Computed values

a (010)-oriented HfRuSi surface [Pnma, orthorhombic] (4.0 Å film) was studied in r²SCAN, where its surface energy equals 2.61 J/m2.
Within optPBE-vdW, a germanium-on-silicon substitution (Ge_{Si}) in L21 Co₂FeSi (1 in 8) is found to have a density of states within about 0.4 eV of the Fermi level of 1.154 states/eV per atom, a spin polarisation near the Fermi level of -67.25 %, a net spin moment of the cell of 43.02 μB and a largest spin moment on one atom of 2.755 μB.
CoPt₂Cu [I4/mmm, tetragonal] was studied in r²SCAN, where its computed band gap equals 0.00 eV.
Within PET-OMAD-S (machine-learned potential), a tungsten-on-scandium substitution (W_{Sc}) (next to 3 C) in Sc₃GaCN [P-3m1, trigonal] (1 in 18) is found to have a substitution energy of -1.30 eV.
Ge substituting for In in La3InO [R-3m] (1 in 7) was studied in r²SCAN+SOC, where its density of states within about 0.4 eV of the Fermi level equals 0.712 states/eV per atom.
An arsenic-on-germanium substitution (As_{Ge}) (site 3 of 3) in triclinic CaGe₂O₅ (1 in 8) was studied in SevenNet-l3i5 (machine-learned potential), where its substitution energy equals 1.89 eV.
AuAlSeS [Cm] was studied in HSE, where its computed band gap equals 2.19 eV.
Within GGA-PBEsol, a neutral iodine vacancy (V_{I}) (site 1 of 2) in BaSrTl₂I₆ [R3, rhombohedral] (30-atom cell) is found to have a net spin moment of the cell of 1 μB and a largest spin moment on one atom of 0.151 μB.